According to DFT (r2SCAN), a CaMgZn(001) slab (Amm2) has a surface energy of 0.73 J/m².

At the r2SCAN+rVV10 level, a NbSeOF7(100) slab (Pnma) shows an ionization energy of 9.98 eV.

At the hybrid DFT (HSE06) level, ordered In0.75Al1.25O3 (Ia-3d) shows a calculated least direct gap of 4.32 eV, a calculated band gap with spin-orbit coupling of 4.26 eV, a density of 5.40 g/cm³ and an energy above competing phases of 58 meV/atom.

According to DFT (r2SCAN), NbVC (P3m1) has a volume of 12.5 Å³ per atom.

At the DFT (r2SCAN) level, VMoO2 (R-3m) shows a volume of 11.2 Å³ per atom.

According to DFT (r2SCAN), a BaPd3Sn(110) slab (Imma) has a surface energy of 0.99 J/m².

At the DFT (r2SCAN) level, CoGa6Sn2 (P-62m) shows a shear modulus of 22 GPa and a Young's modulus of 60 GPa.

At the r2SCAN+rVV10 level, HoH2I (R-3m) shows a volume of 17.4 Å³ per atom.

According to DFT (r2SCAN), MgPd6Sb (P4/mmm) has a density of 10.39 g/cm³, an energy above competing phases of 2 meV/atom, a cohesive energy of 4.06 eV/atom and a states at Fermi level of 0.54 per eV per atom.

At the hybrid DFT (HSE06) level, La3SnN2 (C2/m) shows a density of 5.87 g/cm³ and an energy above competing phases of 141 meV/atom.

According to DFT (r2SCAN), a Fe4Ni3(101) slab (I4/mmm) has a work function of 4.16 eV.

At the DFT (r2SCAN) level, a SrAu2P4(012) slab (Fddd) shows a surface energy of 0.63 J/m².